Simulation summary

Si<sub>3</sub>H<sub>8</sub>(ads) → SiH<sub>3</sub>SiH<sub>2</sub>SiH<sub>2</sub>(ads) + H(ads) on NiSi<sub>2</sub>(111) (Si termination, Si precoverage 15.6 nm⁻²), in-plane cell area 1.15 nm²
functional: harmonic transition-state theory on optB88-vdW//rev-vdW-DF2
remark: the same calculation in rev-vdW-DF2 missed its lab check on clean surfaces' barriers
log10 of the forward rate constant in s⁻¹ (200 °C): 4.0
log10 of the forward rate constant in s⁻¹ (300 °C): 5.4
log10 of the forward rate constant in s⁻¹ (400 °C): 6.4
log10 of the reaction probability per collision from the gas (300 °C): -6.5